{"formula": "Mn2Ga5(100) slab", "sg": "P4/mbm", "case": "t_film = 8.7 Å", "xc": "HISS", "work function φ [eV]": 4.04}
{"formula": "W2IrRh(100) slab", "sg": "I4/mmm", "case": "t_film = 3.9 Å", "xc": "PBEsol", "work function φ [eV]": 4.62}
{"formula": "Mo2Pd3", "case": "(001) film, about 10 Å thick ({100} on the underlying cubic axes), with Ag for the outermost Pd", "xc": "vdW-DF3-opt1", "work function φ [eV]": 4.44}
{"formula": "Mg3Ir2RhIn3", "sg": "P-62m", "case": "(10-10) surface, 19.9 Å film", "xc": "PBEsol", "work function φ [eV]": 4.18}
{"formula": "ZrTiN(010) slab", "sg": "C2/m", "case": "t_film = 7.9 Å", "xc": "r²SCAN+rVV10", "work function φ [eV]": 3.21}
{"formula": "CrGeO4(110) slab", "sg": "I4_1md", "case": "t_film = 6.6 Å", "xc": "r2SCAN", "work function φ [eV]": 7.06}
{"formula": "Ta3W4Mo", "sg": "P4/mmm", "case": "(110) surface, 4.5 Å film", "xc": "PBEsol", "work function φ [eV]": 4.69}
{"formula": "CaAu3Zn3", "sg": "P63/m", "case": "(11-20) surface, 8.3 Å film", "xc": "PBEsol", "work function φ [eV]": 4.15}
{"formula": "WCo2Ni(100) slab", "sg": "I4/mmm", "case": "t_film = 7.2 Å", "xc": "r2SCAN", "work function φ [eV]": 4.83}
{"formula": "FeCo4(101) slab", "sg": "I4/m", "case": "t_film = 7.6 Å", "xc": "WC", "work function φ [eV]": 4.09}
{"formula": "Sr2NiO3Cl(100) slab", "sg": "P4/nmm", "case": "t_film = 5.7 Å", "xc": "r2SCAN", "work function φ [eV]": 4.45}
{"formula": "Nb4VIr5(110) slab", "sg": "P4/mmm", "case": "t_film = 4.0 Å", "xc": "rev-vdW-DF2", "work function φ [eV]": 4.71}